First-principles data

Task: estimate the r2SCAN+D4 result for La2SeSCl2 (space group Pmn21).
Answer: me* 0.74 m_e